1. Zr₄Si₃Ge (P2/m, monoclinic): rev-vdW-DF2 formation energy -0.60 eV/atom
2. MgSnBi₂ (R3m, rhombohedral): r2SCAN+D3(BJ) (remark: doubtful: it includes the strain energy of another functional's geometry) formation energy -0.01 eV/atom
3. SmMn₂AlAs (I4mm, tetragonal): SevenNet-0 (machine-learned potential) formation energy -0.48 eV/atom
4. Hf₂Si₂CGe₃ (Amm2, orthorhombic): PET-OMat-S (machine-learned potential) formation energy 0.21 eV/atom
5. Cs₂CoSe₂O₆ (C2/m, monoclinic): PBE+U formation energy -1.58 eV/atom
6. CdHg4ZnSe6 (Cm): PET-OMat-S (machine-learned potential) formation energy -0.34 eV/atom
7. IrPt3Al4 (Pm): GGA-PBEsol formation energy -0.84 eV/atom
8. Y₄Sb₂O (I4/mmm, tetragonal): GGA-PBE formation energy -1.47 eV/atom
9. ZnIn₆SiN₈ (P3m1, trigonal): GGA-PBE formation energy -0.05 eV/atom
10. AgOsCa₂O₆ (Fm3̄m, cubic): WC formation energy -1.58 eV/atom
11. AlB7N8 (Imm2): LDA (remark: doubtful: it includes the strain energy of another functional's geometry) formation energy -1.46 eV/atom
12. Mg2ZrGeO6 (R3): r²SCAN (remark: doubtful: it includes the strain energy of another functional's geometry) formation energy -2.86 eV/atom